RPBE gives tantalum nitride (space group Fm-3m, No. 225) (under uniaxial tension along [111], all other stress components relaxed) (remark: in r2SCAN the structure is unstable, or nearly so, even before it's strained) a true tensile stress at 1% strain of 1.28 GPa, a true tensile stress at 2.5% strain of 3.23 GPa, a true tensile stress at 5% strain of 6.77 GPa, a true tensile stress at 7.5% strain of 10.0 GPa, a true tensile stress at 10% strain of 12.3 GPa and a true tensile stress at 12.5% strain of 14.3 GPa.
LAK with a full core hole on r2SCAN geometries predicts that an O atom (neighbours Ga at 1.90 Å (which has 4 O), In at 2.13 Å (5 O), In at 2.14 Å (5 O); 2.67 Å from the defect) at an O vacancy (charge 0; the missing O was bonded to 1 In, 1 Ga and 1 Zn; nearest metals In at 1.8 Å, Zn at 1.9 Å, Ga at 2.3 Å, In at 2.9 Å and In at 3.5 Å) in glassy InGaZnO4 (broadened by 1 eV, energy scale aligned to the experimental peak of ZnO) (remark: not checked against measurements; a learned potential made the glass) has an O K-edge absorption cross section at the 1st of 3 peaks of 1.36 Mb, a peak absorption cross section at the oxygen K edge (2nd peak out of 3) of 0.67 Mb and an O K-edge XAS peak height (absolute cross section, 3rd of 3 peaks) of 0.50 Mb.
r2SCAN gives a Zn atom (bonded to 4 O at 1.90 to 2.11 Å) in a-In–Ga–Zn–O with cation ratio In:Ga:Zn = 1:1:2 (quenched, defect-free, sample ID 1) (remark: such values missed their lab check; a learned potential made the glass) a ⁶⁷Zn quadrupolar coupling constant C_Q of -23.9 MHz and a η (EFG) of 0.66.
DD-PBE0 on r2SCAN geometries predicts that an extra Al atom in amorphous hydrogenated SiC (SiC:H) containing 42% H (total charge 0, sample mean over the set of cells) (remark: not checked against measurements; the glass is a bond-switching model) has a diffusion barrier for 10 Å of travel starting at the global-minimum site of 2.93 eV.